First-principles data

| Crystal | Space group | Theory | Remark | Result |
|---|---|---|---|---|
| hexagonal W (tungsten) | P6/mmm | DFT (LDA) | - | lowest zone-centre optic mode frequency (negative when imaginary) -199.4 cm^-1 |
| tetragonal GaScAg2Se4 | I-4 | DFT-HSE06 | - | formation energy from the elements -0.87 eV per atom |
| tetragonal RuSr2N2 | I4/mmm | DFT-r2SCAN | doubtful | calculated band gap 0.00 eV |
| rhombohedral Ga4PAs3 | R3m | DFT-PBEsol | - | average volume per atom 22.0 A^3/atom |